With DFT-r2SCAN, we obtain for a film with its surfaces parallel to the (010) planes of platinum boride Pt₂B (roughly 8 Å in thickness, outermost Pt sites occupied by Ni) a density of states N(E) averaged over approximately EF ± 0.2 eV of 0.455 states/eV per atom. With MS-PBEl, we obtain for a (112̄0) slab of Ru-Rh compound RuRh₂ [P3̄m1, trigonal] (4.0 Å slab) a density of states N(E) averaged over approximately EF ± 0.2 eV of 1.475 states/eV per atom. With r2SCAN+SOC, we obtain for a neutral S vacancy (site 1 of 3) in a sheet of Nb2RhS6 (45-atom cell) a density of states N(E) averaged over approximately EF ± 0.4 eV of 0.253 states/eV per atom. With DFT-PBEsol, we obtain for a (110) slab of Rh-Ni-Zn compound RhNiZn₂ [Fm3̄m, cubic] (8.2 Å slab) a density of states N(E) averaged over approximately EF ± 0.2 eV of 0.540 states/eV per atom. Calculations on v_Te (q = 0) (site 4 of 4) in Cd₂Hg₃STe₄ [Cm, monoclinic] (30 atoms per supercell) with SCAN+rVV10 yield a calculated HOMO-LUMO gap of 0.080 eV. Calculations on Al_Mg (8-fold site) in Mg-Sc-Au compound Mg₄Sc₅Au [P4/mmm, tetragonal] (1 of 16 replaced) with DFT-PBEsol yield a density of states N(E) averaged over approximately EF ± 0.4 eV of 1.007 states/eV per atom. With DFT-PBEsol, we obtain for the (110) surface of W3Cr [Fm-3m] (8.7 Å film) an electron work function of 4.91 eV. Calculations on the (10-10) surface of Ti3Pd3Ge2Si [P-62m] (5.7 Å film) with SevenNet-l3i5 (machine-learned potential) yield a γ_surf of 1.64 J/m^2.